Calculated properties

When the formation of neutral [La(C6H5O7)(H2O)6] plus H2O and H⁺ from the [La(C6H6O7)(H2O)7]⁺ cation in water (ligand, in any protonation state: citrate) is calculated with ωB97M-V/C-PCM//B3LYP-D4 with no outer waters and a literature proton hydration energy (remark: the same calculation in ωB97M-V/SMD missed its lab check), the pKa at 25 °C is -2.6.